* RbPdH3 [P63/mmc]: MACE-MPA-0 (machine-learned potential) bulk modulus 27 GPa
* Ga3AlP2Sb2 [Cmm2]: PBEsol bulk modulus 66 GPa
* Y2ScGa6 [P6/mmm]: PBEsol bulk modulus 75 GPa
* Sc3InB4 [Pmmm]: MACE-MPA-0 (machine-learned potential) (remark: doubtful: it relaxed to a cell whose proportions differ from the given one's by over 8%) bulk modulus 110 GPa
* Si2STe2Se [Cm]: vdW-DF2 bulk modulus 12 GPa
* HfTi2O [Cmmm]: HSE06 bulk modulus 166 GPa
* FePtF6 [R-3]: PBEsol bulk modulus 29 GPa
* Cs2TlInO4 [P2/m]: MACE-MPA-0 (machine-learned potential) bulk modulus 74 GPa